Calculated properties

Calculations on the aqueous equilibrium [LaCl(H2O)7]²⁺ + Cl⁻ ⇌ [LaCl2(H2O)7]⁺ with r²SCAN-D4/SMD//B3LYP-D4 with 12 explicit outer waters (remark: the same calculation in ωB97M-V/SMD missed its lab check; the method's mean absolute error on like measurements is 1.9 log units; a species may have a lower form; a species often fell apart among outer waters) yield a log10 of the binding constant at 25 °C of -3.9. Calculations on the complex formation step [FeF$_5$(H$_2$O)]²⁻ + F⁻ ⇄ [FeF$_6$]³⁻ + H$_2$O in aqueous medium with LC-ωPBE-D3(BJ)/SMD//B3LYP-D4 with no outer waters (remark: the same calculation in ωB97M-V/SMD missed its lab check; the method's mean absolute error on like measurements is 8.8 log units) yield a log10 of the binding constant at 25 °C of 4.6. Calculations on aqueous complex formation ([Cu(H$_2$O)$_6$]^2+ + C$_2$H$_2$N$_3$^- = [Cu(C$_2$H$_2$N$_3$)(H$_2$O)$_5$]^+ + H$_2$O) (ligand, in any protonation state: 1,2,4-triazole) with PBE0-D3(BJ)/SMD//B3LYP-D4 with 12 explicit outer waters (remark: the same calculation in ωB97M-V/SMD missed its lab check; the method's mean absolute error on like measurements is 2.2 log units) yield a log10 of the binding constant at 25 °C of 9.2. With r²SCAN-D4/SMD//B3LYP-D4 with 12 explicit outer waters, we obtain for the ligand exchange reaction [Zn(NH$_2$OH)(H$_2$O)$_5$]²⁺ + NH$_2$OH → [Zn(NH$_2$OH)$_2$(H$_2$O)$_4$]²⁺ + H$_2$O in water (ligand, in any protonation state: hydroxylamine) (remark: the same calculation in ωB97M-V/SMD missed its lab check; the method's mean absolute error on like measurements is 1.9 log units) a log10 of the binding constant at 25 °C of 4.3. With ωB97M-V/SMD//B3LYP-D4 with 12 explicit outer waters plus a DLPNO-CCSD(T) correction found without them, we obtain for HfF$_3$(H$_2$O)$_5$+ + F- = HfF$_4$(H$_2$O)$_2$ + 3 H$_2$O (aqueous) (remark: the same calculation in ωB97M-V/SMD missed its lab check; the method's mean absolute error on like measurements is 2.3 log units) a log10 of the binding constant at 25 °C of 6.0. Calculations on the ligand exchange reaction [Mn(NH$_2$OH)(H$_2$O)$_5$]²⁺ + NH$_2$OH → [Mn(NH$_2$OH)$_2$(H$_2$O)$_4$]²⁺ + H$_2$O in water (ligand, in any protonation state: hydroxylamine) with PBE0-D3(BJ)/SMD//B3LYP-D4 with no outer waters (remark: the same calculation in ωB97M-V/SMD missed its lab check; the method's mean absolute error on like measurements is 8.8 log units) yield a log10 of the binding constant at 25 °C of 2.4. Calculations on [Fe(H$_2$O)$_6$]³⁺(aq) + C$_2$H$_3$N$_4$⁻(aq) ⇌ [Fe(C$_2$H$_4$N$_4$)(OH)(H$_2$O)$_4$]²⁺(aq) + H$_2$O (ligand, in any protonation state: 3-amino-1,2,4-triazole) with LC-ωPBE-D3(BJ)/SMD//B3LYP-D4 with no outer waters (remark: the same calculation in ωB97M-V/SMD missed its lab check; the method's mean absolute error on like measurements is 8.8 log units) yield a log10 of the binding constant at 25 °C of 30.3. With r²SCAN-D4/SMD//B3LYP-D4 with no outer waters, we obtain for the aqueous equilibrium [Fe(H2O)6]³⁺ + C2H2N3⁻ ⇌ [Fe(C2H3N3)(OH)(H2O)4]²⁺ + H2O (ligand, in any protonation state: 1,2,4-triazole) (remark: the same calculation in ωB97M-V/SMD missed its lab check; the method's mean absolute error on like measurements is 8.8 log units) a log10 of the binding constant at 25 °C of 24.6. Calculations on the displacement of 2 H$_2$O from [Cd(H$_2$O)$_7$]²⁺(aq) by NH$_2$OH(aq) to form [Cd(NH$_2$OH)(H$_2$O)$_5$]²⁺(aq) (ligand, in any protonation state: hydroxylamine) with LC-ωPBE-D3(BJ)/SMD//B3LYP-D4 with no outer waters (remark: the same calculation in ωB97M-V/SMD missed its lab check; the method's mean absolute error on like measurements is 8.8 log units) yield a log10 of the binding constant at 25 °C of 3.9. Calculations on the displacement of 2 H$_2$O from [Ba(H$_2$O)$_9$]²⁺(aq) by H$_3$SiO$_4$⁻(aq) to form [Ba(H$_3$SiO$_4$)(H$_2$O)$_7$]⁺(aq) (ligand, in any protonation state: silicate) with r²SCAN-D4/SMD//B3LYP-D4 with 12 explicit outer waters (remark: the same calculation in ωB97M-V/SMD missed its lab check; the method's mean absolute error on like measurements is 1.9 log units) yield a log10 of the binding constant at 25 °C of -4.2. Calculations on the aqueous equilibrium [YCl(H2O)7]²⁺ + Cl⁻ ⇌ [YCl2(H2O)6]⁺ + H2O with DLPNO-CCSD(T)/CBS//B3LYP-D4 plus ωB97M-V/SMD solvation with no outer waters (remark: the same calculation in ωB97M-V/SMD missed its lab check; the method's mean absolute error on like measurements is 9.5 log units) yield a log10 of the binding constant at 25 °C of 6.2. With ωB97M-V/SMD//B3LYP-D4 with 12 explicit outer waters, we obtain for aqueous complex formation ([Zn(H$_2$O)$_6$]^2+ + NO$_3$^- = [Zn(NO$_3$)(H$_2$O)$_5$]^+ + H$_2$O) (ligand, in any protonation state: nitrate) (remark: this method missed its lab check; the method's mean absolute error on like measurements is 1.8 log units) a log10 of the binding constant at 25 °C of 0.4 and a standard Gibbs energy of reaction at 25 °C of -2.2 kJ/mol. With LC-ωPBE-D3(BJ)/SMD//B3LYP-D4 with no outer waters, we obtain for the aqueous equilibrium [IrCl4(H2O)2]⁻ + Cl⁻ ⇌ [IrCl5(H2O)]²⁻ + H2O (remark: the same calculation in ωB97M-V/SMD missed its lab check; the method's mean absolute error on like measurements is 8.8 log units) a log10 of the binding constant at 25 °C of 3.7. With r²SCAN-D4/SMD//B3LYP-D4 with no outer waters, we obtain for the aqueous equilibrium [Ni(H2PO4)(H2O)5]⁺ + H2PO4⁻ ⇌ [Ni(H2PO4)2(H2O)4] + H2O (ligand, in any protonation state: phosphate) (remark: the same calculation in ωB97M-V/SMD missed its lab check; the method's mean absolute error on like measurements is 8.8 log units) a log10 of the binding constant at 25 °C of 7.1. With ωB97M-V/C-PCM//B3LYP-D4 with no outer waters, we obtain for the aqueous equilibrium [Bi(H2O)8]³⁺ + H3SiO4⁻ ⇌ [Bi(H3SiO4)(H2O)7]²⁺ + H2O (ligand, in any protonation state: silicate) (remark: the same calculation in ωB97M-V/SMD missed its lab check) a log10 of the binding constant at 25 °C of 28.1. Calculations on the aqueous equilibrium [Ru(H2O)6]³⁺ + CO3²⁻ ⇌ [Ru(HCO3)(OH)(H2O)4]⁺ + H2O (ligand, in any protonation state: carbonate) with LC-ωPBE-D3(BJ)/SMD//B3LYP-D4 with no outer waters (remark: the same calculation in ωB97M-V/SMD missed its lab check; the method's mean absolute error on like measurements is 8.8 log units) yield a log10 of the binding constant at 25 °C of 33.5. With ωB97M-V/SMD//B3LYP-D4 with 12 explicit outer waters plus a DLPNO-CCSD(T) correction found without them, we obtain for [In(H$_2$O)$_6$]³⁺(aq) + C$_2$H$_2$N$_3$⁻(aq) ⇌ [In(C$_2$H$_3$N$_3$)(OH)(H$_2$O)$_4$]²⁺(aq) + H$_2$O (ligand, in any protonation state: 1,2,3-triazole) (remark: the same calculation in ωB97M-V/SMD missed its lab check; the method's mean absolute error on like measurements is 2.3 log units) a log10 of the binding constant at 25 °C of 8.7. With ωB97M-V/C-PCM//B3LYP-D4 with no outer waters, we obtain for aqueous complex formation ([Mn(H$_2$O)$_6$]^2+ + C$_3$H$_3$N$_2$^- = [Mn(C$_3$H$_4$N$_2$)(OH)(H$_2$O)$_4$]^+ + H$_2$O) (ligand, in any protonation state: pyrazole) (remark: the same calculation in ωB97M-V/SMD missed its lab check) a log10 of the binding constant at 25 °C of 13.9. With DLPNO-CCSD(T)/CBS//B3LYP-D4 plus ωB97M-V/SMD solvation with no outer waters, we obtain for the aqueous equilibrium [YF4(H2O)3]⁻ + F⁻ ⇌ [YF5(H2O)]²⁻ + 2 H2O (remark: the same calculation in ωB97M-V/SMD missed its lab check; the method's mean absolute error on like measurements is 9.5 log units) a log10 of the binding constant at 25 °C of 14.5. Calculations on the aqueous equilibrium [Al(H2O)6]³⁺ + C7H3NO4²⁻ ⇌ [Al(C7H3NO4)(H2O)3]⁺ + 3 H2O (ligand, in any protonation state: dipicolinate) with ωB97M-V/SMD//B3LYP-D4 with no outer waters (remark: this method missed its lab check; the method's mean absolute error on like measurements is 8.1 log units) yield a log10 of the binding constant at 25 °C of 28.0 and a standard Gibbs energy of reaction at 25 °C of -159.9 kJ/mol. With PBE0-D3(BJ)/SMD//B3LYP-D4 with 12 explicit outer waters, we obtain for the aqueous equilibrium [Zn(H2O)6]²⁺ + C2O4²⁻ ⇌ [Zn(C2O4)(H2O)4] + 2 H2O (ligand, in any protonation state: oxalate) (remark: the same calculation in ωB97M-V/SMD missed its lab check; the method's mean absolute error on like measurements is 2.2 log units) a log10 of the binding constant at 25 °C of 6.7. With PBE0-D3(BJ)/SMD//B3LYP-D4 with no outer waters, we obtain for the reaction [Cr(NH$_3$)$_4$(H$_2$O)$_2$]³⁺ + NH$_3$ ⇌ [Cr(NH$_3$)$_5$(H$_2$O)]³⁺ + H$_2$O in aqueous solution (remark: the same calculation in ωB97M-V/SMD missed its lab check; the method's mean absolute error on like measurements is 8.8 log units) a log10 of the binding constant at 25 °C of 6.6. With LC-ωPBE-D3(BJ)/SMD//B3LYP-D4 with no outer waters, we obtain for the aqueous equilibrium [Cd(H2O)7]²⁺ + H3SiO4⁻ ⇌ [Cd(H3SiO4)(H2O)5]⁺ + 2 H2O (ligand, in any protonation state: silicate) (remark: the same calculation in ωB97M-V/SMD missed its lab check; the method's mean absolute error on like measurements is 8.8 log units) a log10 of the binding constant at 25 °C of 10.4. Calculations on the aqueous complexation of [Al(C$_6$H$_4$O$_2$)(H$_2$O)$_4$]⁺ by C$_6$H$_4$O$_2$²⁻ yielding [Al(C$_6$H$_4$O$_2$)$_2$(H$_2$O)$_2$]⁻ + 2 H$_2$O (ligand, in any protonation state: catecholate) with PBE0-D3(BJ)/SMD//B3LYP-D4 with no outer waters (remark: the same calculation in ωB97M-V/SMD missed its lab check; the method's mean absolute error on like measurements is 8.8 log units) yield a log10 of the binding constant at 25 °C of 32.7. Calculations on aqueous complex formation ([Fe(C$_2$H$_3$O$_2$)(H$_2$O)$_5$]^2+ + C$_2$H$_3$O$_2$^- = [Fe(C$_2$H$_3$O$_2$)$_2$(H$_2$O)$_4$]^+ + H$_2$O) (ligand, in any protonation state: acetate) with ωB97M-V/SMD//B3LYP-D4 with 12 explicit outer waters (remark: this method missed its lab check; the method's mean absolute error on like measurements is 1.8 log units) yield a log10 of the binding constant at 25 °C of 4.0 and a standard Gibbs energy of reaction at 25 °C of -23.0 kJ/mol. With LC-ωPBE-D3(BJ)/SMD//B3LYP-D4 with no outer waters, we obtain for the reaction of [Ni(H$_2$O)$_6$]²⁺ with C$_8$H$_4$O$_4$²⁻ in water to give [Ni(C$_8$H$_4$O$_4$)(H$_2$O)$_5$] and H$_2$O (ligand, in any protonation state: phthalate) (remark: the same calculation in ωB97M-V/SMD missed its lab check; the method's mean absolute error on like measurements is 8.8 log units) a log10 of the binding constant at 25 °C of 12.2. Calculations on the aqueous-phase complex formation step [VOCl(H$_2$O)$_4$]⁺ + Cl⁻ ⇄ [VOCl$_2$(H$_2$O)$_3$] + H$_2$O with PBE0-D3(BJ)/SMD//B3LYP-D4 with no outer waters (remark: the same calculation in ωB97M-V/SMD missed its lab check; the method's mean absolute error on like measurements is 8.8 log units) yield a log10 of the binding constant at 25 °C of 8.5. With PBE0-D3(BJ)/SMD//B3LYP-D4 with no outer waters, we obtain for the reaction [Fe(NH$_3$)$_4$(H$_2$O)$_2$]³⁺ + NH$_3$ ⇌ [Fe(NH$_3$)$_5$(H$_2$O)]³⁺ + H$_2$O in aqueous solution (remark: the same calculation in ωB97M-V/SMD missed its lab check; the method's mean absolute error on like measurements is 8.8 log units) a log10 of the binding constant at 25 °C of 0.5. With ωB97M-V/SMD//B3LYP-D4 with no outer waters, we obtain for the ligand exchange reaction [Ni(NH$_2$OH)(H$_2$O)$_5$]²⁺ + NH$_2$OH → [Ni(NH$_2$OH)$_2$(H$_2$O)$_4$]²⁺ + H$_2$O in water (ligand, in any protonation state: hydroxylamine) (remark: this method missed its lab check; the method's mean absolute error on like measurements is 8.1 log units) a log10 of the binding constant at 25 °C of 2.6 and a standard Gibbs energy of reaction at 25 °C of -14.8 kJ/mol. Calculations on the stepwise complex formation [ZrF$_5$(H$_2$O)]⁻ + F⁻ ⇌ [ZrF$_6$]²⁻ + H$_2$O in water with LC-ωPBE-D3(BJ)/SMD//B3LYP-D4 with no outer waters (remark: the same calculation in ωB97M-V/SMD missed its lab check; the method's mean absolute error on like measurements is 8.8 log units) yield a log10 of the binding constant at 25 °C of 15.7. With r²SCAN-D4/SMD//B3LYP-D4 with no outer waters, we obtain for [Ga(H$_2$O)$_6$]³⁺(aq) + C$_3$H$_6$NO$_2$⁻(aq) ⇌ [Ga(C$_3$H$_7$NO$_2$)(OH)(H$_2$O)$_4$]²⁺(aq) + H$_2$O (ligand, in any protonation state: β-alaninate) (remark: the same calculation in ωB97M-V/SMD missed its lab check; the method's mean absolute error on like measurements is 8.8 log units) a log10 of the binding constant at 25 °C of 24.2. With PBE0-D3(BJ)/SMD//B3LYP-D4 with no outer waters, we obtain for the formation of [Zn(HO$_2$)$_2$(H$_2$O)$_3$] and 2 H$_2$O from [Zn(HO$_2$)(H$_2$O)$_5$]⁺ and HO$_2$⁻ in aqueous solution (ligand, in any protonation state: peroxide) (remark: the same calculation in ωB97M-V/SMD missed its lab check; the method's mean absolute error on like measurements is 8.8 log units) a log10 of the binding constant at 25 °C of 10.5.